Calculated properties

| compound | symmetry | theory | enthalpy of formation [eV/atom] |
|---|---|---|---|
| monoclinic Ni3RuB2 | C2/m, #12 | r2SCAN | -0.20 |
| triclinic KLi2MnBr6 | P-1, #2 | r2SCAN+U+rVV10 | -1.42 |